At the PET-OMat-S (machine-learned potential) level, Al6PAs2Sb3 (space group P3m1) shows a formation energy from the elements of -0.28 eV/atom. According to HSE06, La2W4SiGe3C2 (space group I4mm) has a formation energy from the elements of -0.37 eV/atom. According to LAK, TiRh4 (space group I4/m) (remark: doubtful: it includes the strain energy of another functional's geometry) has a formation energy from the elements of -0.42 eV/atom. According to PBEsol, YCu₃P₂ (space group P3̄m1) has a formation energy from the elements of -0.63 eV/atom. According to rSCAN, MoV₂N (space group P4/nmm) (remark: doubtful: it includes the strain energy of another functional's geometry) has a formation energy from the elements of -0.45 eV/atom. According to SevenNet-0 (machine-learned potential), LuFCl₂ (space group C2/c) has a formation energy from the elements of -2.87 eV/atom. At the PBEsol level, GaAl₃ (space group Cmmm) shows a formation energy from the elements of 0.01 eV/atom. At the r2SCAN level, MgCu2O4 (space group I41/a) shows a formation energy from the elements of -1.28 eV/atom. According to LDA, Ti₃ZnAl₃Si₂ (space group P6̄2m) has a formation energy from the elements of -0.47 eV/atom. According to PBEsol, ScGe₂TaO₆ (space group Amm2) has a formation energy from the elements of -2.35 eV/atom. At the rSCAN level, Ti₂SiSn (space group I4̄m2) (remark: doubtful: it includes the strain energy of another functional's geometry) shows a formation energy from the elements of -0.36 eV/atom. At the PET-OMAD-S (machine-learned potential) level, SrPtSb (space group P63/mmc) shows a formation energy from the elements of -0.91 eV/atom.